DFT results

- tetragonal Mn₂NiAuSb₂ (space group P4̄m2, tetragonal): DFT-r2SCAN density 8.65 g/cm³, energy above competing phases 7 meV/atom, cohesive energy 3.57 eV/atom, states at Fermi level 0.18 per eV per atom
- NiFeO(AsO4) (space group Imma): DFT-r2SCAN net moment 0.0 μB/atom
- LuAgS2 (space group I41md): DFT-HSE06 calculated band gap 1.9 eV
- La4BiO4I (space group P4/mmm): r2SCAN+rVV10 net moment 0.0 μB/atom